Computed values

HfS2 [Fd-3m], +2% equibiaxial strain in (111) / PET-MAD-S 1.6+D3(BJ) (machine-learned potential) / volume 23.3 Å³ per atom